## hexagonal Sn2Al3RhY3 (P-62m)
HSE06 hybrid DFT results
remark: without LO-TO splitting
ω_max(Γ): 335 1/cm

## monoclinic Sb4Se4Br3Cl (Cm)
r²SCAN+D3(BJ) results
remark: without LO-TO splitting
ω_max(Γ): 226 1/cm